C6H21GaN3P (space group Cc)
functional: optPBE-vdW
electron effective mass: 0.96 m_e